Calculated properties

## orthorhombic Nb$_{4}$GaCu$_{8}$Y$_{3}$Sr$_{8}$O$_{32}$ in Imm2, No. 44
r2SCAN+U results
ρ: 5.86 g/cm^3
formation energy ΔE$_{cp}$ relative to the most competing phases: 34 meV/atom

## orthorhombic Zn$_{3}$Fe$_{5}$ in Cmmm, No. 65
r²SCAN results
ρ: 7.99 g/cm^3
formation energy ΔE$_{cp}$ relative to the most competing phases: 21 meV/atom
atomization energy per atom: 3.46 eV/atom
density of states at the Fermi level: 0.49 per eV per atom

## orthorhombic Al$_{5}$GaFe$_{6}$ in Cmmm, No. 65
r²SCAN results
ρ: 5.84 g/cm^3
formation energy ΔE$_{cp}$ relative to the most competing phases: 0 meV/atom
atomization energy per atom: 4.30 eV/atom
density of states at the Fermi level: 0.22 per eV per atom

## tetragonal NiTlS in P4/nmm, No. 129
r²SCAN results
ρ: 7.99 g/cm^3
formation energy ΔE$_{cp}$ relative to the most competing phases: 99 meV/atom
atomization energy per atom: 3.51 eV/atom
density of states at the Fermi level: 0.40 per eV per atom